gas-phase ligand-exchange intermediate (reactants WH₂(O)Cl₂ + BH₃, products WH₃(O)Cl + BH₂Cl), singlet, with both the old and the new bonds by ωB97X-D3(BJ) -> ΔS(298 K, 1 bar) relative to separated reactants -153.5 J/(mol K), additional inter-reactant W–B bond distance 2.30 Å, W–B Mayer BO (additional inter-reactant bond) 0.39, additional inter-reactant W–H bond distance 2.18 Å, W–H Mayer BO (additional inter-reactant bond) 0.18, Σq_Hirshfeld (atoms of reactant 1) 0.05 e
reactant complex of the gas-phase abstraction Pt(MeCp)(CH3)3 + H → Pt(cyclo[C(CH2)CHCHCHCH])(CH3)3 + H2, doublet by ωB97X-D3(BJ) -> ΔS(298 K, 1 bar) relative to separated reactants -47.1 J/(mol K)